Calculated properties

r2SCAN meta-GGA run on a Si vacancy with added 2 H near the interface of pseudomorphic Si0.75Ge0.25 on Si(001), 3.4 Å into the Si from interface 1 (remark: one site in one model; a nearby site is lower; a lower state of another sort isn't counted; not checked against measurements) finished: binding energy (positive if bound) relative to 2 separate atoms of interstitial H 6.8 Å into the Si (Fermi level at the VBM of Si0.75Ge0.25) = 4.15 eV